DFT results

We ran r²SCAN on Sc8WIn23 (space group P4/mmm) and found that its net moment is 0.00 μB/atom.
We ran r²SCAN+rVV10 on Zr3Pt3Sb4 (space group I-43d) and found that its net moment is 0.00 μB/atom.
When Ti2V4O9 (space group P-3c1) is calculated with r²SCAN+rVV10, the net moment is 0.00 μB/atom.
We ran r²SCAN+U+rVV10 on double perovskite Sr2CuTeO6 and found that its net moment is 0.00 μB/atom.
When InSiTe3 (space group P-31m) is calculated with rev-vdW-DF2, the net moment is 0.00 μB/atom.
We ran r²SCAN+U+rVV10 on Ba2NiWO6 (space group Fm-3m) and found that its net moment is 0.00 μB/atom.
When VMo4Ge3 (space group I4/mcm) is calculated with r²SCAN (remark: the magnetic order is undecided), the net moment is 0.00 μB/atom.
We ran r²SCAN+rVV10 on Ti4GeN3 (space group P6_3/mmc) and found that its net moment is 0.00 μB/atom.